Computed values

| formula | symmetry | system | functional | result |
|---|---|---|---|---|
| tetragonal Cd1 Cu2 Se4 Si1 | I-4, tetragonal | thallium incorporated on the cadmium sublattice, 1 of 4 replaced | PBEsol | unit-cell edge length a 5.624 Å; c 11.36 Å; mean distance between the dopant and its 4 nearest neighbours 2.802 Å; relative variation of the volume per atom 1.620 % |
| rhombohedral Ag1 Co1 | R-3m, rhombohedral | - | PBE | unit-cell edge length a 2.710 Å; c 13.73 Å; ρ_calc 9.517 g/cc; mean distance to the closest neighbouring atom 2.710 Å; minimum atomic pair distance r_min 2.710 Å |